Calculated properties

Tl2Pd3Sb [Cmcm] was studied in r2SCAN meta-GGA, where its formation energy per atom equals -0.3 eV atom⁻¹.